{"formula": "bismuth telluride", "sg": "C2/m, no. 12", "xc": "r²SCAN+D4, at 0 K, by one route", "Psp [μC cm⁻²]": 0.0}
{"formula": "NaLi2NbSe4", "sg": "P-1, no. 2", "xc": "r²SCAN+rVV10, at 0 K, by one route", "Psp [μC cm⁻²]": 0.0}
{"formula": "AgBiSeS", "sg": "Cmc21", "xc": "r²SCAN+D4, at 0 K, by one route", "Psp [μC cm⁻²]": 45.3}
{"formula": "GeF2", "sg": "Pnma", "xc": "r²SCAN, at 0 K, by one route", "Psp [μC cm⁻²]": 0.0}
{"formula": "NbO2I", "sg": "Pnma, no. 62", "xc": "r²SCAN+rVV10, at 0 K, by one route", "Psp [μC cm⁻²]": 0.0}
{"formula": "Ge5Te4I2", "sg": "C2, no. 5", "xc": "vdW-DF-cx, at 0 K, by one route", "Psp [μC cm⁻²]": 32.3}
{"formula": "NaTi2SbO6", "sg": "R3, no. 146", "xc": "r²SCAN, at 0 K, by one route", "Psp [μC cm⁻²]": 101.8}
{"formula": "KNaSn2O3", "sg": "Cm, no. 8", "xc": "PBEsol, at 0 K, by one route", "Psp [μC cm⁻²]": 8.8}
{"formula": "Li3Br2Cl", "sg": "Cmc21", "xc": "r²SCAN+rVV10, at 0 K, by one route", "Psp [μC cm⁻²]": 27.2}